HSE06 predicts that tungsten at the aluminum position in zincblende aluminium arsenide (q = +1, spin state 2S = 2) has a W-As bond length (4 nearest As atoms) of 2.46 Å and a k_stretch(W–As) for the 4 nearest As atoms of 9.6 eV/Å².